## substitutional OH on the Se site in freestanding single-layer 1T-SnSe2
HSE06 hybrid DFT results
remark: a shallow level, mostly set by the cell's size; depends on the cell's size; such values missed their lab check
transition level above valence band (+1/0): 1.16 eV
transition level below conduction band (+1/0): 0.37 eV
transition level relative to the vacuum level (+1/0): -5.42 eV